DFT results

amorphous LaAlO3, reaction La-O + H2O → La-OH + H-O of one molecule with one La-O bond, at one 2.5 Å bond picked for a low transition state, with the attacked La bonded to 6 O, and the leaving O to 1 Al and 3 La at angles of 91°, 111° and 141° to the bond, in the product by r2SCAN+rVV10 (remark: a learned potential made the glass; other bonds change too; the attacked bond doesn't fully break) → La···O separation of the attacked centre and the leaving atom 2.53 Å, La···O separation of the attacked centre and the guest molecule's O 2.48 Å, r(O_mol···H_transferred) 2.06 Å, distance between the leaving-group oxygen and the transferring hydrogen 0.98 Å